First-principles data

RbAgIn2O4 (space group P-3m1) by HSE06 -> calculated smallest direct gap 2.91 eV, calculated E_gap with SO coupling 1.99 eV
Ba2Sr6Hf2Sn2O14SeS (space group C2) by HSE06 -> calculated smallest direct gap 4.15 eV
Sc₁₄Se₆S₁₅ (space group P2₁/m) by r2SCAN+rVV10 -> calculated smallest direct gap 0.58 eV
Ca₃Mo₂O₉ (space group Pnma) by HSE06 -> calculated smallest direct gap 4.09 eV, calculated E_gap with SO coupling 4.09 eV
Be₄Se₃S (space group P6₃mc) by HSE06 -> calculated smallest direct gap 4.30 eV, density 3.87 g/cm^3, signed distance to the hull of all other phases (positive above) 15 meV atom⁻¹
Ti₂₄O₄₇(O₂) (space group Amm2) by HSE06 -> calculated smallest direct gap 3.42 eV
B₂O₃ (space group P4̄) by r2SCANh -> calculated smallest direct gap 7.30 eV, density 1.82 g/cm^3, signed distance to the hull of all other phases (positive above) 64 meV atom⁻¹ [measured: B2O3 (amorphous, vitreous): density = 1.8766 g/cm³ (273 K)]
PoO₂ (space group Fm3̄m) by r2SCANh -> calculated smallest direct gap 4.19 eV, density 10.00 g/cm^3 [measured: density = 8.9 g/cm³]
AuI (space group Cmcm) by HSE06+D3 -> calculated smallest direct gap 3.33 eV, calculated E_gap with SO coupling 2.88 eV, density 8.58 g/cm^3, signed distance to the hull of all other phases (positive above) 58 meV atom⁻¹ [measured: AuI (tetragonal, P42/ncm): density = 8.25 g/cm³]
TlY2BiO7 (space group C2221) by HSE06 -> calculated smallest direct gap 1.94 eV
Cs2BaO2 (space group R-3m) by HSE06 -> calculated smallest direct gap 2.84 eV, calculated E_gap with SO coupling 2.33 eV
AcCuSe2 (space group P21/c) by HSE06 -> calculated smallest direct gap 1.77 eV, calculated E_gap with SO coupling 1.68 eV